Computed values

r2SCAN+U predicts that In3NiO6 (space group #147) has a mass per unit volume of 6.95 g/cc, an energy relative to competing phases of 79 meV per atom and a density of states at the Fermi level of 0.10 per eV per atom.
r²SCAN gives W2N3 (ditungsten trinitride) (space group #193) (spin polarization neglected) a mass per unit volume of 12.63 g/cc, an E_coh of 6.63 eV atom⁻¹ and a density of states at the Fermi level of 0.03 per eV per atom.
r2SCAN+rVV10 gives BiSc3O6 (space group P2/c) a mass per unit volume of 5.72 g/cc, an energy relative to competing phases of 78 meV per atom and an E_coh of 6.42 eV atom⁻¹.
r²SCAN predicts that Y2Ba3P4 (space group #15) has a mass per unit volume of 3.93 g/cc, an energy relative to competing phases of 119 meV per atom and an E_coh of 4.50 eV atom⁻¹.
r2SCAN+rVV10 gives RuHgCu2Se4 (space group #166) a mass per unit volume of 7.18 g/cc, an energy relative to competing phases of 145 meV per atom, an E_coh of 3.50 eV atom⁻¹ and a density of states at the Fermi level of 0.47 per eV per atom.
r2SCAN+U predicts that NaFeOF2 (space group P63/mmc) has a mass per unit volume of 3.64 g/cc.
PBEsol gives GaNi6Co (space group #187) a mass per unit volume of 9.34 g/cc, an energy relative to competing phases of 20 meV per atom and a density of states at the Fermi level of 1.17 per eV per atom.
r²SCAN gives Ag4CaO3 (space group #2) a mass per unit volume of 6.55 g/cc, an energy relative to competing phases of 33 meV per atom, an E_coh of 3.66 eV atom⁻¹ and a density of states at the Fermi level of 0.05 per eV per atom.
r²SCAN predicts that Zn3Mn2V5 (space group #25) has a mass per unit volume of 6.88 g/cc, an energy relative to competing phases of 40 meV per atom, an E_coh of 3.53 eV atom⁻¹ and a density of states at the Fermi level of 0.60 per eV per atom.
r2SCAN+U predicts that güggenite (MgCu2O3) has a mass per unit volume of 5.57 g/cc and an energy relative to competing phases of 19 meV per atom.
r²SCAN gives Y2La3Si5 (space group #63) a mass per unit volume of 5.03 g/cc, an energy relative to competing phases of 30 meV per atom, an E_coh of 5.15 eV atom⁻¹ and a density of states at the Fermi level of 0.47 per eV per atom.
r²SCAN predicts that Pt2MoTi (space group #51) has a mass per unit volume of 14.36 g/cc, an energy relative to competing phases of 141 meV per atom, an E_coh of 6.02 eV atom⁻¹ and a density of states at the Fermi level of 0.86 per eV per atom.